Relaxed structures from a DFT study of Si3H8 adsorbed on Si-terminated tetragonal MoSi2(112) precovered with 8.1 Cl per nm²

They can include metastable forms and reference structures, such as a clean host or a free molecule. Learned potentials proposed many of the starting structures, and made any amorphous part.

A slab (Cl10H8Mo24Si63), relaxed in rev-vdW-DF2 with the first 48 atoms held:
105
Lattice="12.8556 0 0 -3.222 9.6417 0 0 0 27.5" pbc="T T F"
Si 3.178 3.18 6
Si 9.606 3.18 6
Si -0.039 6.394 6
Si 6.389 6.394 6
Si 3.172 9.608 6
Si 9.6 9.608 6
Si 5.609 2.397 6.673
Si 12.036 2.397 6.673
Si 2.392 5.611 6.673
Si 8.82 5.611 6.673
Si -0.825 8.825 6.673
Si 5.603 8.825 6.673
Mo 1.581 1.583 7.321
Mo 8.009 1.583 7.321
Mo 4.793 4.797 7.321
Mo 11.22 4.797 7.321
Mo 1.576 8.011 7.321
Mo 8.004 8.011 7.321
Si 3.982 0.769 7.968
Si 10.41 0.769 7.968
Si 0.765 3.983 7.968
Si 7.193 3.983 7.968
Si 3.977 7.197 7.968
Si 10.404 7.197 7.968
Si 3.196 3.199 8.641
Si 9.624 3.199 8.641
Si -0.02 6.413 8.641
Si 6.407 6.413 8.641
Si 3.191 9.627 8.641
Si 9.619 9.627 8.641
Mo 5.597 2.385 9.289
Mo 12.024 2.385 9.289
Mo 2.38 5.599 9.289
Mo 8.808 5.599 9.289
Mo -0.836 8.813 9.289
Mo 5.591 8.813 9.289
Si 1.57 1.571 9.937
Si 7.997 1.571 9.937
Si 4.781 4.785 9.937
Si 11.209 4.785 9.937
Si 1.564 7.999 9.937
Si 7.992 7.999 9.937
Si 4 0.787 10.609
Si 10.428 0.787 10.609
Si 0.784 4.001 10.609
Si 7.212 4.001 10.609
Si 3.995 7.215 10.609
Si 10.423 7.215 10.609
Mo 3.197 3.194 11.24
Mo 9.602 3.195 11.229
Mo 3.183 9.618 11.222
Mo -0.025 6.404 11.267
Mo 6.407 6.39 11.281
Mo 9.607 9.611 11.272
Si 5.615 2.37 11.881
Si 2.41 5.604 11.865
Si 8.756 5.657 11.891
Si -0.822 8.824 11.873
Si 5.581 8.831 11.893
Si 12.003 2.378 12.036
Si 8.02 1.611 12.534
Si -1.458 4.741 12.561
Si 1.608 1.612 12.666
Si 4.796 4.77 12.702
Si 1.629 8.053 12.678
Si 8.038 8.024 12.773
Mo 4.014 0.786 13.126
Mo 3.989 7.219 13.105
Mo 10.369 0.797 13.193
Mo 7.228 3.928 13.221
Mo 0.882 4.041 13.18
Mo -2.384 7.23 13.188
Si 3.228 3.105 13.805
Si 0.087 6.402 13.837
Si 6.277 6.679 13.822
Si -3.066 9.553 13.787
Si 9.58 4.841 13.975
Si 2.977 9.342 14.372
Si 5.752 2.198 14.459
Si 9.17 2.599 14.508
Si 2.701 5.516 14.472
Si -0.529 8.71 14.482
Si 5.473 9.001 14.534
Si 11.766 1.35 15.136
Cl -0.027 3.232 15.435
Cl 6.752 5.274 15.388
Cl 9.833 6.372 15.555
Cl 2.396 8.756 16.318
Cl 5.418 2.487 16.506
Cl 2.873 5.315 16.544
Cl -0.95 8.917 16.515
Cl 8.907 2.592 16.591
Cl 5.717 8.57 16.573
H -0.202 5.812 16.824
Cl 11.837 0.662 17.07
H 2.08 2.313 17.405
Si -0.2 5.942 18.317
H -1.513 6.535 18.722
H 0.895 6.877 18.71
Si 1.968 2.615 18.861
H 11.672 3.041 19.038
H 3.181 3.377 19.286
Si 0.033 3.853 19.362
H 1.93 1.321 19.609
H 0.02 4.098 20.841

A slab (Cl10H8Mo24Si63), relaxed in rev-vdW-DF2 with the first 48 atoms held:
105
Lattice="12.8556 0 0 -3.222 9.6417 0 0 0 27.5" pbc="T T F"
Si 3.178 3.18 6
Si 9.606 3.18 6
Si -0.039 6.394 6
Si 6.389 6.394 6
Si 3.172 9.608 6
Si 9.6 9.608 6
Si 5.609 2.397 6.673
Si 12.036 2.397 6.673
Si 2.392 5.611 6.673
Si 8.82 5.611 6.673
Si -0.825 8.825 6.673
Si 5.603 8.825 6.673
Mo 1.581 1.583 7.321
Mo 8.009 1.583 7.321
Mo 4.793 4.797 7.321
Mo 11.22 4.797 7.321
Mo 1.576 8.011 7.321
Mo 8.004 8.011 7.321
Si 3.982 0.769 7.968
Si 10.41 0.769 7.968
Si 0.765 3.983 7.968
Si 7.193 3.983 7.968
Si 3.977 7.197 7.968
Si 10.404 7.197 7.968
Si 3.196 3.199 8.641
Si 9.624 3.199 8.641
Si -0.02 6.413 8.641
Si 6.407 6.413 8.641
Si 3.191 9.627 8.641
Si 9.619 9.627 8.641
Mo 5.597 2.385 9.289
Mo 12.024 2.385 9.289
Mo 2.38 5.599 9.289
Mo 8.808 5.599 9.289
Mo -0.836 8.813 9.289
Mo 5.591 8.813 9.289
Si 1.57 1.571 9.937
Si 7.997 1.571 9.937
Si 4.781 4.785 9.937
Si 11.209 4.785 9.937
Si 1.564 7.999 9.937
Si 7.992 7.999 9.937
Si 4 0.787 10.609
Si 10.428 0.787 10.609
Si 0.784 4.001 10.609
Si 7.212 4.001 10.609
Si 3.995 7.215 10.609
Si 10.423 7.215 10.609
Mo 3.197 3.193 11.239
Mo 9.602 3.195 11.23
Mo 3.183 9.618 11.223
Mo -0.025 6.404 11.268
Mo 6.406 6.39 11.282
Mo 9.607 9.612 11.271
Si 5.615 2.369 11.881
Si 2.411 5.603 11.866
Si 8.756 5.658 11.889
Si -0.822 8.825 11.872
Si 5.58 8.831 11.894
Si 12.003 2.378 12.037
Si 8.02 1.611 12.534
Si -1.456 4.74 12.564
Si 1.609 1.611 12.665
Si 4.796 4.771 12.702
Si 1.629 8.053 12.678
Si 8.036 8.024 12.771
Mo 4.014 0.786 13.125
Mo 3.988 7.218 13.108
Mo 10.369 0.798 13.195
Mo 7.227 3.928 13.222
Mo 0.884 4.039 13.179
Mo -2.385 7.232 13.184
Si 3.23 3.108 13.8
Si 0.085 6.401 13.838
Si 6.277 6.677 13.824
Si -3.069 9.553 13.786
Si 9.577 4.839 13.971
Si 2.977 9.341 14.373
Si 5.749 2.199 14.459
Si 9.167 2.597 14.512
Si 2.687 5.522 14.478
Si -0.533 8.714 14.48
Si 5.474 8.999 14.536
Si 11.768 1.353 15.14
Cl 0.013 3.213 15.445
Cl 6.748 5.27 15.391
Cl 9.808 6.393 15.538
Cl 2.398 8.748 16.318
Cl 5.405 2.485 16.505
Cl 2.807 5.284 16.548
Cl -0.95 8.939 16.514
Cl 8.897 2.593 16.593
Cl 5.721 8.566 16.574
H -0.364 5.76 16.896
Cl 11.825 0.676 17.076
Si -0.37 5.849 18.394
H 1.429 3.171 18.636
H 9.373 5.29 18.613
H 9.829 7.673 18.688
H 0.583 6.932 18.791
Si 10.31 6.331 19.138
H -0.872 2.86 19.341
Si 0.284 3.806 19.354
H 10.273 6.286 20.631
H 0.675 4.048 20.775

A slab (Cl10H8Mo24Si63), relaxed in rev-vdW-DF2 with the first 48 atoms held:
105
Lattice="12.8556 0 0 -3.222 9.6417 0 0 0 27.5" pbc="T T F"
Si 3.178 3.18 6
Si 9.606 3.18 6
Si -0.039 6.394 6
Si 6.389 6.394 6
Si 3.172 9.608 6
Si 9.6 9.608 6
Si 5.609 2.397 6.673
Si 12.036 2.397 6.673
Si 2.392 5.611 6.673
Si 8.82 5.611 6.673
Si -0.825 8.825 6.673
Si 5.603 8.825 6.673
Mo 1.581 1.583 7.321
Mo 8.009 1.583 7.321
Mo 4.793 4.797 7.321
Mo 11.22 4.797 7.321
Mo 1.576 8.011 7.321
Mo 8.004 8.011 7.321
Si 3.982 0.769 7.968
Si 10.41 0.769 7.968
Si 0.765 3.983 7.968
Si 7.193 3.983 7.968
Si 3.977 7.197 7.968
Si 10.404 7.197 7.968
Si 3.196 3.199 8.641
Si 9.624 3.199 8.641
Si -0.02 6.413 8.641
Si 6.407 6.413 8.641
Si 3.191 9.627 8.641
Si 9.619 9.627 8.641
Mo 5.597 2.385 9.289
Mo 12.024 2.385 9.289
Mo 2.38 5.599 9.289
Mo 8.808 5.599 9.289
Mo -0.836 8.813 9.289
Mo 5.591 8.813 9.289
Si 1.57 1.571 9.937
Si 7.997 1.571 9.937
Si 4.781 4.785 9.937
Si 11.209 4.785 9.937
Si 1.564 7.999 9.937
Si 7.992 7.999 9.937
Si 4 0.787 10.609
Si 10.428 0.787 10.609
Si 0.784 4.001 10.609
Si 7.212 4.001 10.609
Si 3.995 7.215 10.609
Si 10.423 7.215 10.609
Mo 3.197 3.194 11.238
Mo 9.602 3.195 11.232
Mo 3.183 9.618 11.223
Mo -0.025 6.404 11.268
Mo 6.406 6.39 11.281
Mo 9.607 9.612 11.273
Si 5.615 2.369 11.88
Si 2.411 5.604 11.864
Si 8.757 5.657 11.892
Si -0.823 8.824 11.872
Si 5.581 8.831 11.894
Si 12.002 2.379 12.036
Si 8.02 1.61 12.533
Si -1.458 4.74 12.566
Si 1.609 1.61 12.664
Si 4.796 4.772 12.701
Si 1.629 8.053 12.68
Si 8.035 8.024 12.771
Mo 4.013 0.785 13.125
Mo 3.988 7.218 13.107
Mo 10.37 0.798 13.197
Mo 7.226 3.928 13.221
Mo 0.885 4.04 13.175
Mo -2.386 7.232 13.186
Si 3.23 3.109 13.798
Si 0.084 6.4 13.837
Si 6.277 6.674 13.823
Si -3.072 9.553 13.791
Si 9.578 4.836 13.979
Si 2.98 9.346 14.372
Si 5.741 2.203 14.458
Si 9.157 2.591 14.512
Si 2.685 5.524 14.475
Si -0.534 8.713 14.481
Si 5.478 8.996 14.535
Si 11.766 1.36 15.143
Cl 0.033 3.209 15.428
Cl 6.746 5.268 15.39
Cl 9.807 6.397 15.544
Cl 2.408 8.759 16.321
Cl 5.376 2.492 16.501
Cl 2.81 5.3 16.546
Cl -0.94 8.933 16.518
Cl 8.836 2.547 16.582
Cl 5.734 8.557 16.571
H -0.247 5.842 16.954
Cl 11.818 0.728 17.098
H 10.936 4.33 17.828
Si -0.814 5.264 18.219
H 1.363 2.927 18.513
H 9.956 7.606 18.851
Si 0.826 4.033 19.362
Si -1.721 6.985 19.53
H 1.954 4.922 19.773
H -0.699 8.043 19.787
H 0.215 3.441 20.591
H 10.686 6.425 20.841

A slab (Cl10H8Mo24Si63), relaxed in rev-vdW-DF2 with the first 48 atoms held:
105
Lattice="12.8556 0 0 -3.222 9.6417 0 0 0 27.5" pbc="T T F"
Si 3.178 3.18 6
Si 9.606 3.18 6
Si -0.039 6.394 6
Si 6.389 6.394 6
Si 3.172 9.608 6
Si 9.6 9.608 6
Si 5.609 2.397 6.673
Si 12.036 2.397 6.673
Si 2.392 5.611 6.673
Si 8.82 5.611 6.673
Si -0.825 8.825 6.673
Si 5.603 8.825 6.673
Mo 1.581 1.583 7.321
Mo 8.009 1.583 7.321
Mo 4.793 4.797 7.321
Mo 11.22 4.797 7.321
Mo 1.576 8.011 7.321
Mo 8.004 8.011 7.321
Si 3.982 0.769 7.968
Si 10.41 0.769 7.968
Si 0.765 3.983 7.968
Si 7.193 3.983 7.968
Si 3.977 7.197 7.968
Si 10.404 7.197 7.968
Si 3.196 3.199 8.641
Si 9.624 3.199 8.641
Si -0.02 6.413 8.641
Si 6.407 6.413 8.641
Si 3.191 9.627 8.641
Si 9.619 9.627 8.641
Mo 5.597 2.385 9.289
Mo 12.024 2.385 9.289
Mo 2.38 5.599 9.289
Mo 8.808 5.599 9.289
Mo -0.836 8.813 9.289
Mo 5.591 8.813 9.289
Si 1.57 1.571 9.937
Si 7.997 1.571 9.937
Si 4.781 4.785 9.937
Si 11.209 4.785 9.937
Si 1.564 7.999 9.937
Si 7.992 7.999 9.937
Si 4 0.787 10.609
Si 10.428 0.787 10.609
Si 0.784 4.001 10.609
Si 7.212 4.001 10.609
Si 3.995 7.215 10.609
Si 10.423 7.215 10.609
Mo 3.197 3.193 11.239
Mo 9.602 3.195 11.23
Mo 3.183 9.618 11.223
Mo -0.025 6.404 11.268
Mo 6.406 6.39 11.282
Mo 9.607 9.612 11.271
Si 5.615 2.369 11.881
Si 2.411 5.603 11.866
Si 8.755 5.658 11.889
Si -0.822 8.825 11.872
Si 5.58 8.831 11.894
Si 12.003 2.378 12.037
Si 8.02 1.611 12.533
Si -1.457 4.74 12.564
Si 1.609 1.611 12.665
Si 4.796 4.771 12.702
Si 1.629 8.053 12.678
Si 8.036 8.024 12.771
Mo 4.014 0.786 13.125
Mo 3.988 7.217 13.108
Mo 10.369 0.798 13.195
Mo 7.227 3.928 13.222
Mo 0.884 4.039 13.179
Mo -2.385 7.232 13.184
Si 3.23 3.108 13.801
Si 0.085 6.401 13.837
Si 6.277 6.677 13.824
Si -3.069 9.553 13.786
Si 9.577 4.838 13.97
Si 2.977 9.341 14.373
Si 5.749 2.198 14.459
Si 9.167 2.597 14.512
Si 2.688 5.521 14.479
Si -0.533 8.713 14.48
Si 5.474 8.999 14.536
Si 11.768 1.353 15.14
Cl 0.013 3.212 15.445
Cl 6.748 5.27 15.391
Cl 9.809 6.393 15.538
Cl 2.398 8.749 16.318
Cl 5.405 2.485 16.505
Cl 2.803 5.284 16.549
Cl -0.95 8.938 16.514
Cl 8.896 2.591 16.593
Cl 5.721 8.566 16.574
H -0.373 5.756 16.906
Cl 11.825 0.675 17.076
Si -0.388 5.846 18.404
H 9.353 5.287 18.605
H 1.416 3.173 18.656
H 9.81 7.67 18.68
H 0.562 6.929 18.806
Si 10.288 6.329 19.134
H -0.891 2.855 19.341
Si 0.262 3.804 19.366
H 10.242 6.286 20.627
H 0.64 4.042 20.791
